Simulation summary

ordered AlP$_{0.25}$Sb$_{0.75}$ [Cm] by DFT-PBE => highest zone-centre vibration of the computed cell 389.4 cm⁻¹